We ran DFT-LDA on AgMgHBr2 (space group Pmmm) and found that its mean electron mass is 0.30 electron masses.

When ordered Ga0.5Al0.5N (space group P3m1) ((11-20) plane strained biaxially by +1%) is calculated with GW (G₀W₀@PBE), the theoretical smallest direct gap is 4.089 eV.